{"compound": "CaCdS2", "space_group": "P3m1", "method": "HSE06 hybrid DFT", "theoretical Eg (direct) [eV]": 2.61}
{"compound": "YTc3Si2", "space_group": "Cccm", "method": "r2SCAN+rVV10", "E_f [eV per atom]": -0.5}
{"compound": "ordered Ba0.5Ca0.5Ag5", "space_group": "P6/mmm", "method": "DFT (PBEsol)", "modulus of elasticity in shear [GPa]": 27, "elastic modulus (E) [GPa]": 73}
{"compound": "AuCu3-type ScIn3", "method": "r2SCAN meta-GGA", "theoretical band gap [eV]": 0.0}
{"compound": "ordered In1.5Al0.5TiSe5", "space_group": "P1", "method": "r2SCAN+rVV10", "theoretical Eg (direct) [eV]": 0.57}
{"compound": "CaPb5", "space_group": "P-3m1", "system": "spin-orbit: if heavy", "method": "Eliashberg theory (on r2SCAN's linear response, with PBEsol's spin-orbit correction)", "Tc (isotropic Migdal–Eliashberg) [K]": 5.8, "anisotropic Eliashberg Tc (r2SCAN, with any spin-orbit correction) [K]": 5.8, "electron-phonon interaction constant λ": 1.58, "Allen-Dynes logarithmic average frequency ωln (r2SCAN, any SOC correction included) [meV]": 4.3, "Sommerfeld coefficient γ (r2SCAN, SOC-corrected where applicable) [mJ/(mol K²)]": 17.68, "London magnetic penetration depth of the defect-free crystal (r2SCAN plus any SOC correction) [nm]": 94}
{"compound": "ScZr4C4O", "space_group": "I4/m", "method": "r2SCAN meta-GGA", "crystallographic density Dx [g/cm^3]": 6.16, "E_hull (compound itself excluded from the hull) [meV atom⁻¹]": 14, "crystal binding energy relative to isolated atoms [eV per atom]": 7.46, "N(EF) [per eV per atom]": 0.16}
{"compound": "ScGaAl2(101) slab", "space_group": "P4/mmm", "method": "r2SCAN meta-GGA", "specific surface energy [J m⁻²]": 1.4}
{"compound": "ordered W0.5Mo0.5C(10-10) slab", "space_group": "P-6m2", "method": "r2SCAN meta-GGA", "specific surface energy [J m⁻²]": 3.7}
{"compound": "eulytite-type Bi4Ge3O12", "method": "r2SCAN meta-GGA", "max. principal κL (300 K, BTE, r2SCAN) [W/(m K)]": 1.93}
{"compound": "Hg2GeTe4", "space_group": "I-4", "method": "r2SCAN+rVV10", "cell volume per atom [Å³ per atom]": 33}
{"compound": "V2CoNi", "space_group": "P4/mmm", "method": "DFT (PBEsol)", "cell volume per atom [Å³ per atom]": 11}
{"compound": "PtHfO4", "space_group": "Cmmm", "method": "r2SCAN meta-GGA", "modulus of elasticity in shear [GPa]": 93, "elastic modulus (E) [GPa]": 248}
{"compound": "Zn3W3O8", "space_group": "Cm", "method": "r2SCAN+U", "theoretical band gap [eV]": 1.5}
{"compound": "K3LiTe", "space_group": "P-6m2", "method": "r2SCAN meta-GGA", "cell volume per atom [Å³ per atom]": 50}
{"compound": "MgAgAs-type LuNiSb", "method": "strained cells' stresses (r2SCAN)", "input longitudinal modulus for the AMSET calculation [GPa]": 197}
{"compound": "RePt2(01-12) slab", "space_group": "P-3m1", "method": "DFT-LDA", "specific surface energy [J m⁻²]": 2.5}
{"compound": "wurtzite AlSb", "space_group": "P63mc", "method": "r2SCAN+rVV10", "modulus of elasticity in shear [GPa]": 31, "elastic modulus (E) [GPa]": 80, "measured": "AlSb (F-43m): Young's modulus 83 GPa (polycrystal, 298 K); AlSb (zincblende, F-43m): shear modulus 31.1 GPa (isotropic polycrystal average)"}
{"compound": "Sc3InO6", "space_group": "R-3", "method": "r2SCAN meta-GGA", "crystallographic density Dx [g/cm^3]": 4.68, "E_hull (compound itself excluded from the hull) [meV atom⁻¹]": 57, "crystal binding energy relative to isolated atoms [eV per atom]": 6.45}
{"compound": "ReTeSe", "space_group": "F-43m", "method": "r2SCAN+rVV10", "cell volume per atom [Å³ per atom]": 22}
{"compound": "MgBe3GeN4", "space_group": "P3m1", "method": "r2SCAN meta-GGA", "modulus of elasticity in shear [GPa]": 147, "elastic modulus (E) [GPa]": 351}
{"compound": "1T-GeTe2", "space_group": "P-3m1", "system": "(20-21) surface", "method": "r2SCAN+D4", "specific surface energy [J m⁻²]": 0.1}
{"compound": "Y4CoSc3W4O24(110) slab", "space_group": "P1", "method": "r2SCAN+rVV10", "specific surface energy [J m⁻²]": 1.4}
{"compound": "ordered Sn0.5Ge0.5Se0.5S0.5", "space_group": "Pmc21", "method": "r2SCAN+rVV10", "bulk modulus B [GPa]": 31}
{"compound": "1T'-TaTe2", "method": "r2SCAN+rVV10", "ħω_p,a [eV]": 1.44, "b-axis plasma frequency [eV]": 3.42, "plasma frequency ωp along c [eV]": 1.46, "largest principal value of the plasma frequency tensor [eV]": 3.42}
{"compound": "Cs3LiMgSe2I2", "space_group": "I-4m2", "method": "r2SCAN+rVV10", "cell volume per atom [Å³ per atom]": 36}
{"compound": "Ac2O2(O2)", "space_group": "C2/m", "system": "temperature: 300", "method": "Boltzmann equation in the hybrid HSE06", "directionally averaged HSE06 κL at 300 K [W/(m K)]": 8.1, "smallest principal value of the HSE06 BTE lattice thermal conductivity tensor at 300 K [W/(m K)]": 6.00, "lattice thermal conductivity anisotropy ratio κ_max/κ_min at 300 K (BTE, HSE06)": 1.57, "mean frequency-normalised phonon linewidth at 300 K from HSE06 Boltzmann transport [%]": 2.40, "wave-like tunneling fraction of κL at 300 K from the Boltzmann transport equation with HSE06 [%]": 1.68}
{"compound": "NaHf(CN2)N", "space_group": "Cmme", "method": "r2SCAN, averaged at 300 K, over all directions", "average effective mass of holes [m_e]": 0.85}
{"compound": "ScMnCo4Al2", "space_group": "R-3m", "method": "r2SCAN meta-GGA", "remark": "the magnetic order is undecided", "maximum atomic magnetic moment μ_max [μB]": 3.08, "magnetization [T]": 0.50, "modulus of the electron spin polarization P(EF) [%]": 58, "E(lowest non-FM order) − E(FM) [meV per magnetic atom]": 0.0}
{"compound": "Sr2GaGeO6", "space_group": "Fm-3m", "system": "(211) surface", "method": "r2SCAN+rVV10", "work function Φ [eV]": 6.2}
{"compound": "WTe2", "space_group": "Pnma", "method": "r2SCAN meta-GGA", "modulus of elasticity in shear [GPa]": 16, "elastic modulus (E) [GPa]": 40, "measured": "WTe2 (Pmn21): Young's modulus 149.1 GPa (monolayer)"}
{"compound": "La2O2Te3I2", "space_group": "P-3m1", "method": "r2SCAN+rVV10", "bulk modulus B [GPa]": 29}